gaseous Ir(CH3O)Cl2 was studied in PBE0-D3(BJ)//ωB97X-D3(BJ) (remark: a ground state's spin is unsure; strong spin-orbit coupling is left out), where its singlet–triplet gap (ET − ES) equals 6.3 kJ mol⁻¹.